Computed values

[DFT (r2SCAN)] Pt (Fm-3m), Sb on Pt's site at the coherent twin boundary on (111) (remark: not checked against measurements): segregation energy (on the site nearest the fault plane, negative if bound) = -0.089 eV